First-principles data

| compound | space group | case | functional | remark | result |
|---|---|---|---|---|---|
| NiSiZr | Pnma, orthorhombic | - | MS-PBEl | - | DOS within ~0.4 eV of EF 0.439 states/eV per atom |
| In4Ir2Y3 | P-6, hexagonal | - | HISS | - | DOS within ~0.4 eV of EF 0.426 states/eV per atom; GH 41.04 GPa; Hill-averaged Young's modulus 107.9 GPa; C11 152.2 GPa; C12 56.89 GPa; C13 87.51 GPa |
| AlAu3Ba2Zn4 | P-4m2, tetragonal | neutral V_Zn (site 2 of 3), 40 atoms per supercell | MS-PBEl | - | DOS within ~0.4 eV of EF 0.483 states/eV per atom |
| 2H-NbSe2 | - | - | rev-vdW-DF2 | doubtful: the cells may differ in a second way, such as a distortion that only some of them made, so their differences needn't come from the stated change | DOS within ~0.4 eV of EF 0.743 states/eV per atom |
| Au2Si2Y | I4/mmm, tetragonal | In_Si, site fraction 1/10 | TM | - | DOS within ~0.4 eV of EF 0.266 states/eV per atom |
| L12 Al3Sc | - | - | DFT-r2SCAN | - | DOS within ~0.4 eV of EF 0.298 states/eV per atom |
| GaPdRuZr | I-4m2, tetragonal | neutral Ru_Pd, 32 atoms per supercell | DFT-PBEsol | - | DOS within ~0.4 eV of EF 0.389 states/eV per atom |
| L12 Fe3Ge | - | Ir_Fe, site fraction 1/24 | r2SCAN+rVV10 | - | DOS within ~0.4 eV of EF 0.523 states/eV per atom; near-EF spin polarization -6.81 %; maximum local spin moment 2.813 μB |
| Cu3Sn | P63/mmc, hexagonal | Ta_Cu, site fraction 1/18 | DFT-r2SCAN | - | DOS within ~0.4 eV of EF 0.316 states/eV per atom |
| Al4Ir3NiY2 | P-4m2, tetragonal | neutral Ni_Y, 30 atoms per supercell | TASK | - | DOS within ~0.4 eV of EF 0.449 states/eV per atom |
| I2La | Cm, monoclinic | neutral V_I (site 1 of 2), 36 atoms per supercell | HSE06+D3(BJ) | - | DOS within ~0.4 eV of EF 0.743 states/eV per atom |
| ordered Ta0.75Nb0.25Ru | P4/mmm, tetragonal | Ni_Ru (site 1 of 4), 12.5% Ni doping | OFR2 | - | DOS within ~0.4 eV of EF 0.848 states/eV per atom |
| Ba2Ir2O3S | Pm, monoclinic | - | HISS | - | DOS within ~0.4 eV of EF 0.278 states/eV per atom |
| BiLa2O2 | I4/mmm, tetragonal | Re_Bi, site fraction 1/5 | DFT-r2SCAN | - | DOS within ~0.4 eV of EF 0.090 states/eV per atom; near-EF spin polarization -15.15 %; total magnetic moment per cell 3 μB; maximum local spin moment 2.664 μB |
| L12 AgPt3 | - | Pb_Ag, 25% Pb doping | LDA+SOC | - | DOS within ~0.4 eV of EF 0.930 states/eV per atom |
| ordered NbWGe1.5Si2.5 | Pmm2, orthorhombic | - | DFT-PBEsol | - | DOS within ~0.4 eV of EF 0.274 states/eV per atom |
| AlCV2 MAX phase | P63/mmc, hexagonal | Hf_V, site fraction 1/16 | DFT-PBEsol | - | DOS within ~0.4 eV of EF 0.534 states/eV per atom |
| Sc2Pt9Zn | P4/mmm | neutral Pt vacancy (site 2 of 4), 24-atom cell | r2SCAN+SOC | - | DOS within ~0.4 eV of EF 0.635 states/eV per atom |
| In3Pd13 | Amm2, orthorhombic | neutral V_Pd (site 2 of 7), 32 atoms per supercell | HISS | - | DOS within ~0.4 eV of EF 0.375 states/eV per atom |
| ordered BaIn0.5Ga3.5 | P-4m2, tetragonal | - | DFT-r2SCAN | - | DOS within ~0.4 eV of EF 0.263 states/eV per atom |
| Pt2Sn3 | P63/mmc, hexagonal | Rh_Pt, 25% Rh doping | DFT-r2SCAN | - | DOS within ~0.4 eV of EF 0.303 states/eV per atom |
| YPb3 | Pm-3m | - | DFT (LDA) | - | DOS within ~0.4 eV of EF 0.525 states/eV per atom |
| CoFe2Pd | P4/mmm, tetragonal | Pt_Pd (site 1 of 2), 16.7% Pt doping | DFT-PBEsol | - | DOS within ~0.4 eV of EF 0.828 states/eV per atom; near-EF spin polarization -59.54 %; total magnetic moment per cell 46.21 μB; maximum local spin moment 3.011 μB |
| Co12P7Y2 | P-6, hexagonal | - | r2SCAN+rVV10 | doubtful: the cells may differ in a second way, such as a distortion that only some of them made, so their differences needn't come from the stated change | DOS within ~0.4 eV of EF 0.425 states/eV per atom; near-EF spin polarization 12.28 %; maximum local spin moment 1.447 μB |